Calculated properties

Crystal, Space group, System, Functional, Remark, Result
Zr2Ti5NiSi8, #6, "neutral oxygen in an interstitial position (O_i), 32-atom host supercell", LDA, -, DOS near EF (about ±0.4 eV) 0.490 states/eV per atom
AgPt3AlGa, #26, -, HISS+SOC, -, DOS near EF (about ±0.4 eV) 0.247 states/eV per atom
NbIr3, #166, -, GGA-PBEsol, -, DOS near EF (about ±0.4 eV) 0.432 states/eV per atom; shear modulus (VRH average) 227.7 GPa; aggregate Young's modulus Y (VRH) 560.2 GPa; second-order elastic constant C11 578.4 GPa; second-order elastic constant C12 230.0 GPa; second-order elastic constant C44 272.4 GPa
LaTi2Ir2, #139, "neutral iridium vacancy (VIr), 25-atom host supercell", HSE, -, DOS near EF (about ±0.4 eV) 0.771 states/eV per atom
Sc8AlInSe2S4, #12, -, r²SCAN, -, DOS near EF (about ±0.4 eV) 0.437 states/eV per atom; mixing energy relative to Sc4InSeS2 and Sc4AlSeS2 in the P2/m structure 2.041 meV/atom
Hf4GeC2S, #187, -, HSEsol, -, DOS near EF (about ±0.4 eV) 0.250 states/eV per atom
Ta3WS7Se, #8, "bromine substituting for sulfur (BrS) (site 2 of 7), sublattice concentration 1/21", LDA, -, DOS near EF (about ±0.4 eV) 0.484 states/eV per atom
Sr2IrAuIn4, #38, -, optB88-vdW, -, DOS near EF (about ±0.4 eV) 0.483 states/eV per atom
Y3RhAgPdGa3, #174, -, WC, -, DOS near EF (about ±0.4 eV) 0.712 states/eV per atom
Heusler MgNi2Sb, -, -, rVV10, -, DOS near EF (about ±0.4 eV) 0.460 states/eV per atom
Ta5Mo3, #25, "tungsten substituting for molybdenum (WMo) (next to 2 Mo and 6 Ta), sublattice concentration 1/12", optB88-vdW, -, DOS near EF (about ±0.4 eV) 0.880 states/eV per atom
VNi14Si, #123, "neutral nickel vacancy (Vac_Ni) (site 2 of 5), 32-atom host supercell", r²SCAN, doubtful, DOS near EF (about ±0.4 eV) 0.944 states/eV per atom; spin polarization around the Fermi energy -58.06 %; net spin magnetic moment per cell 11.99 μ_B; maximum spin magnetic moment on a single atom 0.883 μ_B
SrNiCuSi, #187, "silver substituting for copper (AgCu), sublattice concentration 1/8", GGA-PBEsol, -, DOS near EF (about ±0.4 eV) 0.496 states/eV per atom
RuCu3O6, #148, "iron substituting for ruthenium (FeRu) (site 2 of 2), sublattice concentration 1/4", r²SCAN, -, DOS near EF (about ±0.4 eV) 0.402 states/eV per atom; spin polarization around the Fermi energy -20.04 %; net spin magnetic moment per cell 3.953 μ_B; maximum spin magnetic moment on a single atom 2.172 μ_B
Na2AgPbCl6, R3, "Ca substituting for Na (site 1 of 2), 1 in 8", GGA-PBEsol, -, DOS near EF (about ±0.4 eV) 0.292 states/eV per atom
Co2AlGe2, P-3m1, -, LDA, -, DOS near EF (about ±0.4 eV) 0.425 states/eV per atom
Nb6RuAu, #200, "neutral gold-on-ruthenium antisite (AuRu), 32-atom host supercell", GGA-PBEsol, -, DOS near EF (about ±0.4 eV) 0.911 states/eV per atom
TaNb7N4, #156, "neutral nitrogen vacancy (VN) (site 1 of 4), 48-atom host supercell", r²SCAN, -, DOS near EF (about ±0.4 eV) 0.489 states/eV per atom
Pt2AgSe4, #141, "antimony substituting for platinum (SbPt), sublattice concentration 1/8", GGA-PBEsol, -, DOS near EF (about ±0.4 eV) 0.466 states/eV per atom
SnCdSTe, #59, -, GGA-PBEsol, -, DOS near EF (about ±0.4 eV) 0.206 states/eV per atom
FeCo7Ni2, #156, "ruthenium substituting for cobalt (RuCo) (site 2 of 7), x_Ru = 14.3%", r²SCAN, -, DOS near EF (about ±0.4 eV) 0.845 states/eV per atom; spin polarization around the Fermi energy -49.12 %; net spin magnetic moment per cell 15.1 μ_B; maximum spin magnetic moment on a single atom 2.881 μ_B
fcc elemental iron, -, "substitutional silver (AgFe), sublattice concentration 1/27", r²SCAN, -, DOS near EF (about ±0.4 eV) 0.866 states/eV per atom; spin polarization around the Fermi energy -68.48 %; net spin magnetic moment per cell 73.97 μ_B; maximum spin magnetic moment on a single atom 2.959 μ_B
Mo2O3, R-3c, -, HSE, -, DOS near EF (about ±0.4 eV) 0.113 states/eV per atom
Au2Pd3Sn2, C2/m, "Cd substituting for Au, 1 in 8", HSE, -, DOS near EF (about ±0.4 eV) 0.286 states/eV per atom